Calculated properties

NiAgIn4 (I422, No. 97); r2SCAN meta-GGA; density of states N(E) averaged over approximately EF ± 0.4 eV 0.443 states/eV per atom; enthalpy of mixing ΔH_mix from the I4/mcm end members AgIn2 and NiIn2 54.45 meV/atom
Si4CGe3 (Amm2, No. 38), H(i)^0 center, cell size N_atoms = 32; DFT-LDA (remark: doubtful: the average over energy may be far from the value at the Fermi level itself, and can even change the other way); density of states N(E) averaged over approximately EF ± 0.4 eV 0.141 states/eV per atom
Zr2TaWC4 (P-1, No. 2); DFT (PBEsol); density of states N(E) averaged over approximately EF ± 0.4 eV 0.313 states/eV per atom
ZnAgZr4 (Cmmm); PBE+D2; density of states N(E) averaged over approximately EF ± 0.4 eV 0.915 states/eV per atom
Ta3Ge5Si (C2, No. 5), Nb(Ta) center (next to 7 Ge and 3 Si), site fraction 1/9; r2SCAN meta-GGA; density of states N(E) averaged over approximately EF ± 0.4 eV 0.300 states/eV per atom
alpha-Ti (P63/mmc, No. 194); r2SCAN meta-GGA; density of states N(E) averaged over approximately EF ± 0.4 eV 1.067 states/eV per atom
TiTaNbC3 (P3m1), P substituting for C (next to 3 Ta and 3 Ti), 3.7% P; DFT (PBE); density of states N(E) averaged over approximately EF ± 0.4 eV 0.313 states/eV per atom
Ag (Fm-3m, No. 225); WC (remark: doubtful); density of states N(E) averaged over approximately EF ± 0.4 eV 0.288 states/eV per atom
ThRu2Ge2 (I4/mmm, No. 139), Si(Ge) center, site fraction 1/10; r2SCAN meta-GGA; density of states N(E) averaged over approximately EF ± 0.4 eV 0.433 states/eV per atom
HfTiCSi (Pm, No. 6); r2SCAN+SOC; density of states N(E) averaged over approximately EF ± 0.4 eV 0.380 states/eV per atom
SrGa4 (I4/mmm, No. 139); r2SCAN meta-GGA; density of states N(E) averaged over approximately EF ± 0.4 eV 0.217 states/eV per atom
ZrTa2C3 (P-3m1, No. 164), Ti(Zr) center, site fraction 1/4; optB86b-vdW; density of states N(E) averaged over approximately EF ± 0.4 eV 0.314 states/eV per atom